r²SCAN gives the niobium vanadium oxide NbVO4 [I41md] a net magnetic moment of 0.33 μB/atom. r²SCAN gives the potassium cadmium cobalt fluoride K2CdCoF6 [C2] a net magnetic moment of 0.30 μB/atom. GGA-PBEsol predicts that calcite-type FeCO3 (biaxial ε∥ = -1.6%, (0001) plane) has a net magnetic moment of 0.80 μB/atom. GGA-PBEsol gives the copper cadmium tin oxide Cu2CdSnO4 [P-3m1] (ε_[1-100] = -1%, uniaxial) (remark: doubtful) a net magnetic moment of 0.07 μB/atom. PBE+U gives CrP3O9 [Cc] a net magnetic moment of 0.00 μB/atom. GGA-PBEsol gives Fe2AsBr [R-3m] (remark: doubtful) a net magnetic moment of 1.03 μB/atom. GGA-PBE gives the barium ruthenium tin oxide Ba2RuSnO6 [I4/mmm] (same cell size and shape as Sr2RuSnO6) a net magnetic moment of 0.20 μB/atom. PW91 gives the niobium vanadium nitride Nb2VN3 [Immm] (pressurized to 3 GPa) a net magnetic moment of 0.17 μB/atom. DFT-LDA gives the vanadium niobium selenide VNbSe4 [Cmmm] a net magnetic moment of 0.04 μB/atom. r²SCAN predicts that Sn2SbVO6 [Pmm2] (same cell size and shape as Sn2SbNbO6) has a net magnetic moment of 0.07 μB/atom. rSCAN gives SrFe2P4O14 [P-1] (biaxial ε∥ = -3%, (001) plane) (remark: not the ground state) a net magnetic moment of 0.48 μB/atom. GGA-PBEsol predicts that a sheet of NiFI has a net magnetic moment of 0.58 μB/atom. PW91 gives the manganese iron boride MnFe3B4 [Pm] a net magnetic moment of 0.69 μB/atom. r²SCAN gives the rubidium lithium manganese oxide RbLiMnO2 [C2/m] a net magnetic moment of 0.00 μB/atom. GGA-PBEsol predicts that MnFePdNi5 [P4/mmm] has a net magnetic moment of 1.20 μB/atom. rev-vdW-DF2 predicts that the vanadium tungsten molybdenum selenide V2WMoSe8 [P-6m2] (same cell size and shape as V2WMoS8) has a net magnetic moment of 0.07 μB/atom. Experimentally, CoPd (phase not stated) has a saturation moment per atom of 1.16 μB. WC predicts that CoPd [P4/mmm] has a net magnetic moment of 1.11 μB/atom. DFT-LDA gives the rubidium manganese selenide Rb2MnSe2 [Ibam] (shear strain of +3.6% between the [010] and [100] directions) a net magnetic moment of 1.00 μB/atom. GGA-PBE gives CrMnPSb [P3m1] (on the lattice of CrMnPAs) a net magnetic moment of 0.95 μB/atom. DFT-LDA gives VH2 [Fm-3m] (on the lattice of TiH2) a net magnetic moment of 0.00 μB/atom. GGA-PBEsol predicts that the hafnium zirconium molybdenum oxide HfZrMo2O8 [P2/m] has a net magnetic moment of 0.33 μB/atom. GGA-PBEsol predicts that the hafnium titanium vanadium oxide Hf2TiVO8 [P2] (ε_[010] = +2.4%, uniaxial) has a net magnetic moment of 0.08 μB/atom. PBE+D3(BJ) predicts that V2W2SSe7 [P3m1] has a net magnetic moment of 0.14 μB/atom. GGA-PBEsol predicts that intermetallic MnPtAgAl [F-43m] has a net magnetic moment of 0.97 μB/atom.